{"compound": "(100) Ca2GePt2 surface", "space_group": "Fdd2", "system": "4.9 Å slab", "method": "PBEsol", "DOS near EF (about ±0.2 eV) [states/eV per atom]": 0.542}